First-principles data

rev-vdW-DF2 run on HfRhAs, (10-10)-oriented slab, slab thickness of about 11 Å, indexed in the ordered cell, Hf atoms nearest the surface replaced with Zr finished: work function φ = 3.6 eV
r2SCAN+D4 run on stage-2 LiC12, free-standing 2D crystal, 3-layer stack (remark: doubtful) finished: work function φ = 3.3 eV
LDA run on Ba2CoN2 in I4/mmm, (001) surface, 6.3 Å film finished: work function φ = 1.6 eV
PBEsol run on Ni2Zr2Ge3(010) surface in Cmcm, orthorhombic, thickness t = 8.5 Å finished: work function φ = 4.3 eV
r2SCAN+D3(BJ)+SOC run on Ti6CSb2(111) surface in Fm-3m, cubic, thickness t = 14.3 Å finished: work function φ = 4.0 eV
PBEsol run on CsCl-type TmCd(110) surface, thickness t = 5.2 Å finished: work function φ = 3.3 eV
MGGAC run on PdSeI2 in P-1, (010) surface, 6.3 Å film finished: work function φ = 5.8 eV
r2SCAN run on HfAu2Al in P63/mmc, (10-10) surface, 7.6 Å film finished: work function φ = 4.3 eV
r2SCAN run on Ti3Ru(100) surface in Immm, orthorhombic, thickness t = 9.2 Å finished: work function φ = 3.4 eV
r2SCAN+SOC run on Ca3RhCu(001) surface in Pmmn, orthorhombic, thickness t = 6.5 Å finished: work function φ = 3.3 eV
HSEsol run on Sc4Ni5Zn in P4/mmm, (110) surface, 8.8 Å film finished: work function φ = 3.7 eV
HSE06 run on TiNiSi-type TiPtGe(001) surface, thickness t = 7.5 Å finished: work function φ = 4.5 eV
PBEsol run on CaPtAuAl2(100) surface in P4/nmm, tetragonal, thickness t = 6.4 Å (remark: doubtful) finished: work function φ = 4.0 eV
HSE06 run on Ag2CuSnSe4(100) surface in I-42m, tetragonal, thickness t = 8.5 Å finished: work function φ = 5.3 eV
AM05 run on AgCu2 in P3112, (0001) surface, 13.0 Å film (remark: doubtful) finished: work function φ = 4.6 eV
r2SCAN run on Cu2AsCl(11-20) surface in P3m1, trigonal, thickness t = 6.6 Å finished: work function φ = 5.4 eV